Calculated properties

orthorhombic FeSb(P2O7)2 (Pna2_1) / harmonic phonons (r²SCAN+U, with PBEsol+U's Born charges) / r2SCAN+U rms vibrational amplitude of Fe per Cartesian direction at 298 K: 0.075 Å / phonon band centre of Fe (r2SCAN with a Hubbard U correction): 239 cm-1